First-principles data

Compound	Case	Method	Remark	Result
rearranged form of amorphous Si3N4 with F and NH, after adsorbing 3.4 HF per nm²	lateral cell area of 1.16 nm²	r²SCAN+rVV10	a rebuilt layer, which a real surface needn't reach; from a provisional projection; one patch of a glass that a learned potential made	initial-state average ICOHP of the back bonds to N left unbroken, for surface Si that gains 1 added F neighbors -8.01 eV; avg. ICOHP (Si–N back bonds, intact), after modification, surface Si bound to 1 added F -8.38 eV
GaN(10-10), with one NH2 on each top Ga and one H on each top N, after adsorbing 2.0 HF per nm²	0.99 nm² cell	r²SCAN+rVV10	from a provisional projection	initial-state average ICOHP of the back bonds to N left unbroken, for surface Ga that gains 1 added F neighbors -5.46 eV; avg. ICOHP (Ga–N back bonds, intact), after modification, surface Ga bound to 1 added F -5.79 eV